DFT results

Formula & Space group & Case & Theory & Remark & Result \\
\hline
hydroxylated monoclinic HfO2(-111), with 2.3 terminal OH and 2.3 bridging OH per nm² & - & surface Hf atom (bonded to 7 O; 1.8 Å below the adsorbate-free surface's top heavy atom) beside reacted SiMe3(OMe) (split into C3H9Si (on O) and CH3O (on Hf)), coverage 0.76 per nm² & r2SCAN on r2SCAN+rVV10 geometries & other products may be lower & Bader charge on Hf in the ground state 2.68 e; Bader atomic charge q(Hf) in the core-hole final state, hole charge counted 2.82 e \\
one Hf atom on a substrate-free 1T-ZrS2 single layer with an isolated S vacancy in the upper atomic plane of S & - & in its adsorbed configuration, reached from the upper face & r2SCAN+rVV10 & - & Bader partial charge of hafnium 0.94 e; Hirshfeld magnetic moment of Hf 0.00 Bohr magnetons; net spin moment 0 Bohr magnetons; distance of closest approach between Hf and S atoms 2.41 angstrom; distance of closest approach between Hf and Zr atoms 3.01 angstrom \\
amorphous HfO2 film with TiN(001) top and bottom electrodes and 5.2 × 10¹⁴ cm⁻² of extra oxygen & - & Hf atom (bonded to 5 O at 1.99 to 2.09 Å; 3.5 Å into the amorphous HfO2 from the electrode's outer plane) in a stack & r2SCAN & one small model of the interface; the stack has a lower, rebuilt form & Bader charge on Hf in the ground state 2.69 e; electron accumulation on the atom upon its core ionization, counted over bands within approx. 1 eV of the Fermi level 0.21 \\
HfZrO4 & Pc & interstitial H, polar orthorhombic phase, Hf and Zr in alternate (001) planes, charge +1, atom: Hf with 7 O at 2.08 to 2.19 Å and 1 H at 2.46 Å, 2.5 Å from the defect & r2SCAN & - & ground-state Bader charge of Hf 2.65 e; Hf Bader charge variation ΔQ with respect to the perfect lattice -0.01 e \\
clean TiN(100) slab & - & Hf atom (in Cl2Hf; bonded to 2 Cl, and to N of the surface) of the adsorbed product of the step HfCl3* → HfCl2* + Cl* (earlier: HfCl4 dissociates at its bond to Cl), adsorption density 0.86 nm⁻² & r2SCAN on r2SCAN+rVV10 geometries & the product may have lower forms & Bader charge on Hf in the ground state 1.40 e; Bader atomic charge q(Hf) in the core-hole final state, hole charge counted 1.15 e; number of electrons gained by the adsorbate on core-hole formation from Bader analysis, which overestimates the charge transfer 1.16 \\
uncovered (110) face of tungsten & - & Hf atom (in C8H23HfN4; bonded to 4 N) of reacted Hf(NMe2)4 (split into C8H23HfN4 (on W) and H (on W)), adsorption density 0.88 nm⁻² & r2SCAN on r2SCAN+rVV10 geometries & other products may be lower & Bader charge on Hf in the ground state 2.15 e; Bader atomic charge q(Hf) in the core-hole final state, hole charge counted 1.89 e; number of electrons gained by the adsorbate on core-hole formation from Bader analysis, which overestimates the charge transfer 1.07 \\
α-quartz SiO2 & P3221 & Hf on Si's site next to interstitial H, charge -1, atom: Hf with 1 H at 1.90 Å and 4 O at 1.95 to 1.99 Å, part of the defect & r2SCAN & - & ground-state Bader charge of Hf 2.52 e \\
amorphous HfO2 and amorphous SiO2 between TiN(001) electrodes with 1.7 more O per nm² & - & Hf atom (bonded to 6 O at 2.02 to 2.45 Å and 1 Hf at 3.45 Å; 2.1 Å from the defect's centre; 3.6 Å into the amorphous HfO2 from the electrode's outer plane) at an O vacancy (4.5 Å into the amorphous HfO2 from the electrode's outer plane) in a stack & r2SCAN & one small model of the interface; a lower structure may be missing & Bader charge on Hf in the ground state 2.26 e \\
β-Si3N4(0001) surface with 6.0 NH2 and 6.0 NH groups per nm² & - & Hf atom (bonded to 4 O, and to N of the surface) of intact adsorbed Hf(OMe)4, adsorption density 0.67 nm⁻² & r2SCAN on r2SCAN+rVV10 geometries & - & Bader charge on Hf in the ground state 2.58 e; Bader atomic charge q(Hf) in the core-hole final state, hole charge counted 2.72 e; number of electrons gained by the adsorbate on core-hole formation from Bader analysis, which overestimates the charge transfer 0.15 \\
(001)-oriented monoclinic HfO2 between (001)-oriented TaN electrodes & - & Hf atom (bonded to 7 O at 2.00 to 2.38 Å; 5.2 Å into the monoclinic HfO2(001) from the electrode's outer plane) in a stack & r2SCAN & one small model of the interface; the stack has a lower, rebuilt form & Bader charge on Hf in the ground state 2.73 e \\
W(001)/orthorhombic Hf0.5Zr0.5O2/W(001) stack & - & Hf atom (bonded to 4 O at 2.03 to 2.15 Å and 2 W at 3.18 to 3.39 Å; 2.2 Å into the orthorhombic Hf0.5Zr0.5O2 from the electrode's outer plane that the polarization points towards) in a stack & r2SCAN & one small model of the interface & Bader charge on Hf in the ground state 2.19 e; electron accumulation on the atom upon its core ionization, counted over bands within approx. 1 eV of the Fermi level 0.21 \\
clean a-InGaZnO4 slab & - & Hf atom (bonded to 4 N, and to 2 O of the surface) of intact adsorbed Hf(NMe2)4, adsorption density 0.86 nm⁻² & r2SCAN on r2SCAN+rVV10 geometries & one small patch, and a learned potential made the glass; partly dissociated, with a bond stretched by over 18% & Bader charge on Hf in the ground state 2.53 e; Bader atomic charge q(Hf) in the core-hole final state, hole charge counted 2.56 e; number of electrons gained by the adsorbate on core-hole formation from Bader analysis, which overestimates the charge transfer 0.37 \\
uncovered (0001) face of ruthenium & - & Hf atom (in C10H10ClHf; bonded to 10 C and Cl, and to 3 Ru of the surface) of reacted HfCp2Cl2 (split into C10H10ClHf (on Ru) and Cl (on Ru)), adsorption density 0.99 nm⁻² & r2SCAN on r2SCAN+rVV10 geometries & other products may be lower & Bader charge on Hf in the ground state 1.92 e; Bader atomic charge q(Hf) in the core-hole final state, hole charge counted 1.62 e; number of electrons gained by the adsorbate on core-hole formation from Bader analysis, which overestimates the charge transfer 1.05 \\
Si(110), with one H on each top Si atom & - & Hf atom (in Cl3Hf; bonded to 3 Cl, and to Si of the surface) of the adsorbed product of the step Si-H* + HfCl4 → Si-HfCl3* + HCl, coverage 0.80 per nm² & r2SCAN on r2SCAN+rVV10 geometries & the product may have lower forms & Bader charge on Hf in the ground state 2.11 e \\